Nickel at an interstitial site in tetragonal hafnium oxide (best-case growth conditions for incorporation, μ_Ni = 0 eV with the elemental standard state as zero) was studied in r2SCAN with HSE06 band edges (remark: a lower state may be missing; not checked against measurements), where its formation energy with Fermi level at valence band top (charge -2) equals 14.38 eV and its formation energy with Fermi level in mid gap equals 2.71 eV.

Within r2SCAN+rVV10, an isolated Ni atom on suspended defect-free single-layer h-BN, strained 2% biaxially in tension (at the transition state for crossing the sheet) is found to have a distance from the sheet's mid-plane of 0.34 Å, a Bader charge of Ni of 0.18 e, a Hirshfeld moment of Ni of 0.00 μB, a net spin moment of 0 μB, a shortest Ni-B distance of 1.78 Å and a shortest Ni-N distance of 1.79 Å.

Within HSE06 on r2SCAN geometries, germanium-doped R3m InGaZnO$_{4}$ with a dopant concentration of 1.4×10²¹ cm⁻³ (11.1% of the zinc sites) (gallium and zinc occupying different crystal layers, neutral dopant superlattice, r2SCAN cell parameters of the undoped host, SOC excluded) (remark: not checked against measurements) is found to have a shift on doping of the lowest level into which the valence band edge splits of -0.602 eV, a spectral weight of the lowest level into which the valence band edge splits of 9 %, a shift on doping of the second-lowest level into which the valence band edge splits of -0.156 eV and a spectral weight of the second-lowest level into which the valence band edge splits of 64 %.

Mg on Cu's site in Cu2O (Pn-3m) (charge +1, atom: Cu with 2 O at 1.86 Å and 1 Cu at 2.32 Å, 5.1 Å from the defect) was studied in r2SCAN ΔSCF (remark: such values missed their lab check, which had only other elements), where its core-level Cu 2p binding-energy shift (relative to the perfect crystal) equals 0.67 eV, its initial-state part of the Cu 2p shift (relative to the perfect crystal) equals 1.02 eV and its final-state (screening) part of the Cu 2p shift (relative to the perfect crystal) equals -0.35 eV.

Within r2SCAN+rVV10, the reaction PHC(CH3)3* → PC(CH3)3* + H* (decomposition of an adsorbed fragment; the group's H moves to a surface Si atom that is three or more bonds from its site, and its P atom bonds to a surface Si atom that is two bonds from its site) at the two atoms of one dimer (Si-PHC(CH3)3 and Si-H) on Si(001)-(2×1), bare except at the reaction site (A = 2.36 nm² per surface cell) (remark: not checked against measurements) is found to have a reaction energy of -0.37 eV and a reaction energy (to the product, at the best site found) of -0.67 eV.

The [001] step on the (110) surface of Ag (silver) (#225) (one atomic layer in height, derived from (650) without reconstruction, steps separated by terraces of width 15.8 Å) was studied in LDA on rescaled PBEsol geometries (remark: rough, as it depends on the slab's thickness; such dipoles came out smaller than the few measured ones), where its step dipole moment per period (positive if it lowers the work function) equals 0.058 D.

A Ga atom (bonded to 4 O; 2.80 Å from the defect) at an O vacancy (charge 0; the missing O was bonded to 3 Ga; nearest metals Ga at 1.7 Å, Ga at 1.9 Å, Ga at 2.4 Å, Ga at 2.8 Å and Zn at 3.3 Å) in melt-quenched amorphous InGaZnO$_{4}$ (quench rate 3 K/ps) was studied in r2SCAN (remark: not checked against measurements; a learned potential made the glass; with the core hole its sign may differ), where its initial-state Ga 1s binding-energy shift (relative to its element's mean in the defect-free film) equals -0.03 eV and its initial-state Ga 1s binding-energy shift (relative to the same atom without the defect) equals 0.01 eV.

Within r2SCAN, a Zn atom (bonded to 4 O; 2.71 Å from the defect) at interstitial H (charge +1; as a hydroxyl; nearest metals Zn at 2.5 Å, Zn at 2.6 Å, Zn at 2.6 Å, Zn at 2.7 Å and Zn at 2.7 Å) in amorphous In-Zn oxide (In:Zn = 1:1) (remark: such values missed their lab check; a learned potential made the glass; the structure isn't a minimum in HSE06; includes a lasting rearrangement of the glass) is found to have a quadrupole coupling C_Q of ⁶⁷Zn of 20.8 MHz and a field-gradient asymmetry η of 0.60.

(benzene)(1,3-cyclohexadiene)ruthenium adsorbed on α-cristobalite SiO2(101) with 4.9 single silanols per nm² (coverage 0.61 per nm², intact) was studied in HSE06-D3//r2SCAN+rVV10 (remark: the same calculation in r2SCAN+rVV10 missed its lab check), where its adsorption energy (negative if bound) equals -0.90 eV.

interstitial O in a stack of monoclinic HfO2(010) between W(110) electrodes with 5.6 more O per nm² (1.5 Å from the outermost electrode layer at interface 1, areal density 9.4×10¹³ cm⁻²) was studied in r2SCAN (remark: one site in one model; not checked against measurements), where its formation energy at the electrode's Fermi level (against O2 molecules) equals -4.06 eV.

Within r2SCAN, an In atom (bonded to 5 O at 2.09 to 2.16 Å) in In-Ga-Zn oxide (amorphous, 1:1:2 metal atomic ratio) (quenched structure 2, no defects) (remark: such values missed their lab check, which had only other elements; a learned potential made the glass) is found to have a quadrupole coupling C_Q of ¹¹⁵In of -179 MHz and a field-gradient asymmetry η of 0.62.

polar orthorhombic (Pca21) ZrO$_{2}$ with Mg on 3.12% of the cation sites and compensating vacancies on 1.56% of the O sites (uniform switching through the tetragonal structure, (111) film, ε$_{biax}$ = -1%, one quasirandom Zr$_{31}$MgO$_{63}$ cell) was studied in HSE06 on r2SCAN+rVV10 geometries (remark: not checked against measurements), where its switching barrier equals 30.1 meV per formula unit.

rock-salt Al$_{0.75}$Sc$_{0.25}$N doped with 2.08 at.% Lu (cation basis) (no applied stress, one SQS realization with cell contents Al$_{35}$Sc$_{12}$LuN$_{48}$) was studied in r2SCAN (remark: not checked against measurements), where its lattice constant a equals 4.194 Å.

Within PBEsol, Cr-substituted AlN in the zinc blende structure, with a Cr cation site fraction of 8.33% (no applied stress, one SQS realization with cell contents Al$_{44}$Cr$_{4}$N$_{48}$) (remark: not checked against measurements) is found to have a lattice constant a of 4.384 Å.

Within ωB97M-V//ωB97X-D3(BJ), gaseous TaF(OH) (name: fluoro(hydroxo)tantalum) (remark: a ground state's spin is unsure) is found to have a Ta 6s share of the extra electron's orbital in the relaxed anion of 72 %, a Ta 5d share of the extra electron's orbital in the relaxed anion of 21 %, a share of the extra electron's orbital in the relaxed anion that lies outside the free atoms' occupied shells of 7 % and a root-mean-square radius of the extra electron's orbital in the relaxed anion of 2.4 Å.

Within r2SCAN, the nitrogen self-interstitial in wurtzite gallium nitride (#186) (charge +2, C1 but nearly Cs symmetry, local vibrational mode: the highest of 3, mainly a stretch of N-N) is found to have an isotope shift of the harmonic wavenumber (¹⁵N in place of ¹⁴N at the defect's N) of -30.1 cm-1 and an isotope shift of the harmonic wavenumber (¹⁵N in place of ¹⁴N at an N 1.19 Å from the defect's N) of -29.4 cm-1.

A Ga atom (bonded to 5 O; 2.57 Å from the defect) at interstitial H (charge -1; as a hydroxyl; nearest metals Ga at 2.3 Å, Ga at 2.5 Å, Ga at 2.6 Å, Zn at 3.1 Å and Zn at 3.1 Å) in a-GaZnO (Ga:Zn = 1:2) was studied in HSE06 on r2SCAN geometries (remark: such values missed their lab check; a learned potential made the glass; metals trap two of the electrons, and in HSE06 such forms are almost never as stable as charge +1), where its quadrupole coupling C_Q of ⁷¹Ga equals 13.1 MHz.

Within PBE0-D3(BJ)//ωB97X-D3(BJ), the gas-phase dissociative ionization e⁻ + TaEtCl4 → TaCl4 + C2H5⁺ + 2 e⁻ (remark: not checked against measurements) is found to have a thermochemical threshold energy at 0 K of 10.34 eV.

Sb on N's site in β-Si3N4 (P63/m) (charge -1, spin 1/2, on the N site with 3 Si at a mean 1.74 Å, about Cs symmetry, nucleus: Si with 3 N at 1.76 to 1.83 Å and 1 Sb at 2.36 Å, with the most spin) was studied in HSE06 (remark: this charge is never the stable one), where its net spin on the atom (in its Voronoi cell) equals 0.339 electrons, its net s spin on the atom (in its PAW sphere) equals 0.051 electrons, its net p spin on the atom (in its PAW sphere) equals 0.086 electrons and its net d spin on the atom (in its PAW sphere) equals 0.035 electrons.

Within ωB97M-V//ωB97X-D3(BJ), gaseous GeF⁻ (triplet, anion of: fluorogermylidyne radical) (remark: the singlet is spin-contaminated, so the true gap is probably about twice this) is found to have an electronic energy of the singlet relative to the triplet of 0.21 eV.

Within r2SCAN, interstitial carbon (C$_{i}$) diffusion in Ni$_{2}$Si (dinickel silicide) (#62) (highest TS for [010] diffusion, C coordination: 3 Si + 4 Ni) is found to have a vibrational energy ħω of C in the fixed host (lower of two modes across the path) of 74 meV and a vibrational energy ħω of C in the fixed host (higher of two modes across the path) of 92 meV.

a 5-atom Ag cluster on bare Ti-terminated TiN(111) (minimum-energy configuration found, non-reacted with the surface) was studied in PBEsol (remark: the same calculation in r2SCAN+rVV10 missed its lab check; a larger cell may hold a lower, longer shape; the program warned about an electronic state; the slab's magnetism may be an artefact), where its energy to detach one atom as an isolated adatom equals 0.24 eV.

Within HSE06 (relaxed in HSE06), an interstitial O$_{2}$ molecule in amorphous In-Ga-Zn oxide (In:Ga:Zn = 4:1:1) (remark: a learned potential made the glass; not checked against measurements, and a related check on crystals missed) is found to have a standard deviation over sites beside voids of the transition level (0/-2) of 0.19 eV, a standard deviation over sites beside voids of the transition level (0/-1) of 0.19 eV and a standard deviation over sites beside voids of the transition level (-1/-2) of 0.33 eV.

a single gas-phase pair of neutral Mn and Ge atoms (energies in the center-of-mass system, classical scattering by the repulsive branch of the lowest state identified) was studied in scalar-relativistic Hartree-Fock (remark: not checked against measurements), where its momentum-transfer cross section (at 100 eV) equals 3.80 Å², its momentum-transfer cross section (at 300 eV) equals 2.29 Å², its momentum-transfer cross section (at 1000 eV) equals 1.15 Å² and its momentum-transfer cross section (at 3000 eV) equals 0.587 Å².